Simulation summary

- Ru5Rh2 (C2/m): DFT-r2SCAN formation energy 0.1 eV/atom
- orthorhombic palladium monosilicide: DFT-PBE (remark: doubtful: it includes the strain energy of another functional's geometry) formation energy -0.5 eV/atom [observed: formation enthalpy -54 kJ/mol]
- monoclinic ordered In₀.₅Al₀.₂₅Ga₀.₂₅P₀.₇₅As₀.₂₅ (Cm): vdW-DF-cx (remark: doubtful: it includes the strain energy of another functional's geometry) formation energy -0.3 eV/atom
- monoclinic Cd₆S₃SeTe₂ (Cm): PET-OMat-S (machine-learned potential) formation energy -0.6 eV/atom
- InSbSTe2 (R3m): PET-OMat-S+D3(BJ) (machine-learned potential) formation energy -0.2 eV/atom
- InGaAs2 (Cm): DFT-PBE (remark: doubtful: it includes the strain energy of another functional's geometry) formation energy -0.3 eV/atom
- monoclinic ordered W₀.₇₅Mo₀.₂₅S₁.₅Se₀.₅ (Cm): PBE+D3(BJ) formation energy -0.9 eV/atom
- rhombohedral bismuth(III) selenide (R3̄m): PBE+D3(BJ) formation energy -0.4 eV/atom [observed: formation enthalpy -145.5 kJ/mol (298.15 K)]
- cubic ordered HgTe₀.₇₅S₀.₂₅ (P4̄3m): DFT-PBEsol formation energy -0.1 eV/atom
- rhombohedral Sb₂Se₂Te (R3m), sheet, 1-layer: PBE+D3(BJ) formation energy -0.2 eV/atom
- D022 NbPd3 (I4/mmm): DFT-PBEsol formation energy -0.5 eV/atom
- Cd4Zn4Se3Te5 (Pm): MS2 (remark: doubtful: it includes the strain energy of another functional's geometry) formation energy -0.5 eV/atom